Computed values

Compound; Space group; System; Functional; Remark; Highest phonon wavenumber at q = 0 (without LO–TO splitting) [cm^-1]
CaMgAu2Si; I-4m2; -; BEEF-vdW; without LO-TO splitting; 270
HfPtPd₂; P4/mmm; -; LDA; without LO-TO splitting; 206
FeCo₂Sb; I4/mmm; -0.5% (001) biaxial strain; GGA-PBEsol; without LO-TO splitting; 242
PbCdSe₂; P4̄m2; -; GGA-PBEsol; without LO-TO splitting; 177